Simulation summary

Compound  Symmetry  experimental value  Theory  Remark  Result
wurtzite indium arsenide  -  InAs (F-43m): shear modulus 28 GPa, Young's modulus 76 GPa (polycrystal)  PBEsol  doubtful  isotropic shear modulus μ (Hill approximation) 24.44 GPa; Hill Young's modulus E_H 64.11 GPa; elastic stiffness constant C11 91.08 GPa; elastic stiffness constant C12 46.30 GPa; elastic stiffness constant C13 31.40 GPa; elastic stiffness constant C33 110.8 GPa
TaWMoRu  F-43m  -  MACE-MPA-0 (machine-learned potential)  -  isotropic shear modulus μ (Hill approximation) 94.54 GPa; Hill Young's modulus E_H 256.1 GPa; elastic stiffness constant C11 416.8 GPa; elastic stiffness constant C12 232.2 GPa; elastic stiffness constant C44 96.05 GPa; ν_H 0.355
BaSr2Sn3O9  P-3m1  -  MACE-MPA-0 (machine-learned potential)  -  isotropic shear modulus μ (Hill approximation) 79.54 GPa; Hill Young's modulus E_H 199.8 GPa; elastic stiffness constant C11 242.0 GPa; elastic stiffness constant C12 85.98 GPa; elastic stiffness constant C13 83.14 GPa; elastic stiffness constant C33 240.9 GPa
cubic strontium zirconate  Pm-3m  SrZrO3 (Pnma): Poisson's ratio 0.25; SrZrO3 (perovskite, Pnma): Young's modulus 169.5 GPa (ceramic, pressureless sintered, nanoindentation)  rigid-ion Morse (force field)  -  isotropic shear modulus μ (Hill approximation) 100.9 GPa; Hill Young's modulus E_H 255.5 GPa; E − E(Pnma) 20.89 meV atom⁻¹; ν_H 0.266; v_L (polycrystal) 7.771 km/s; polycrystalline shear wave velocity 4.390 km/s